First-principles data

Calculations on MgLaCu2 (P63/mmc) with SevenNet-0 (machine-learned potential) yield a heat of formation of -0.20 eV per atom. Calculations on tetragonal Ta2WTi (No. 123) with GGA-PBEsol yield a heat of formation of 0.00 eV per atom.